DFT results

According to r2SCAN+rVV10, an In dangling bond with two As and two O back-bonds close to the interface between Al₂O₃ and the In-terminated InAs(001) surface (1.0 Å into the InAs from interface 1, the upper cation-terminated (001) face of InAs against Al2O3, total charge 0, reaction: In• + HF → In-F + H) (remark: one path at one site in one model; the released atom ends up bonded, not free; an end point may not be fully relaxed; may include a change elsewhere in the stack; the path dips below its start; the reactants have a lower arrangement; a carrier stays in the bands, so the reacting atoms have another charge; not checked against measurements) has an activation barrier in the forward direction of 0.30 eV and a reaction energy (negative = exothermic) of -0.03 eV.

According to r2SCAN+rVV10, a Si₂Ge≡Si• defect at the SiO₂/Si₀.₇₅Ge₀.₂₅(110) interface, Si₀.₇₅Ge₀.₂₅ pseudomorphic to Si (0.8 Å into the Si0.75Ge0.25 from interface 2, total charge 0, reaction: Si• + HF → Si-F + H) (remark: one path at one site in one model; the released atom ends up bonded, not free; not checked against measurements) has an activation barrier in the forward direction of 1.33 eV, a reverse energy barrier of 1.29 eV and a reaction energy (negative = exothermic) of 0.04 eV.

At the HISS level, a Si dangling bond (backed by two Si and one Ge) near the interface of SiO2 on Si0.5Ge0.5(001) strained to Si (0.8 Å into the Si0.5Ge0.5 from interface 2, total charge 0, reaction: Si-H + H′2 → Si-H′ + HH′) (remark: one path at one site in one model; the same calculation in HSE06 missed its lab check) shows an activation barrier in the forward direction of 2.55 eV, a reverse energy barrier of 2.18 eV and a reaction energy (negative = exothermic) of 0.38 eV.

According to RPBE, Si dangling bond back-bonded to one Ge, one O and one Si near the interface of HfO₂/SiO₂ on Si₀.₇₅Ge₀.₂₅(001) pseudomorphically strained to Si (0.6 Å into the Si0.75Ge0.25 from interface 1, the upper (001) face of Si0.75Ge0.25 against SiO2, total charge 0, reaction: Si• + H2O → Si-OH + H) (remark: one path at one site in one model; the released atom ends up bonded, not free; an end point may not be fully relaxed; the path dips below its start; not checked against measurements) has an activation barrier in the forward direction of 0.37 eV.

At the r2SCAN+rVV10 level, an O vacancy near the a-SiO₂/monolayer-MoS₂ interface (8.0 Å into the amorphous SiO2 from interface 1, total charge 0, reaction: Si-Si + H2O → Si-OH + H-Si) (remark: one path at one site in one model; may include a change elsewhere in the stack; not checked against measurements) shows an activation barrier in the forward direction of 0.90 eV, a reverse energy barrier of 2.99 eV and a reaction energy (negative = exothermic) of -2.09 eV.

According to DFT-r2SCAN, a threefold-coordinated Si atom with one dangling bond and three O neighbours, near the interface between SiO₂ and Si(110) (4.3 Å into the amorphous SiO2 from interface 2, total charge 0, reaction: Si-H + H′2 → Si-H′ + HH′) (remark: one path at one site in one model; the same calculation in HSE06 missed its lab check) has an activation barrier in the forward direction of 2.42 eV, a reverse energy barrier of 2.50 eV and a reaction energy (negative = exothermic) of -0.09 eV.

According to RPBE, O-vacancy defect near the interface of an amorphous Al₂O₃ film on amorphous SiO₂ (2.6 Å into the amorphous Al2O3 from interface 1, total charge 0, reaction: the O vacancy + H2 → 2 H on its cations) (remark: one path at one site in one model; not checked against measurements) has an activation barrier in the forward direction of 0.27 eV, a reverse energy barrier of 2.03 eV and a reaction energy (negative = exothermic) of -1.76 eV.